First-principles data

- β-Si3N4 in P63/m, interstitial Fe, in its lowest form at each charge: hybrid DFT (HSE06) (remark: the supercell may bias an open shell's anisotropy; not checked against measurements) linear strain dependence of the formation energy under in-plane biaxial tension on (001), defect charge +1, Fermi level pinned at the valence band edge -37 meV/%, linear coefficient of E_f(ε) for uniaxial stress in the [100] direction, ε > 0 in tension, charge state +1, ε_F at the VBM -11 meV/%